[r²SCAN on r²SCAN+rVV10 geometries] bare Mo(110), surface Mo atom (bonded to H and 10 Mo, and to O of the adsorbate; 0.1 Å above the adsorbate-free surface's top heavy atom) beside reacted H2O (split into OH (on Mo) and H (on Mo)), coverage 0.89 per nm² (remark: other products may be lower): ground-state partial charge on Mo from Bader analysis = 0.32 e, final-state Bader charge of Mo, including the core-hole charge = -0.11 e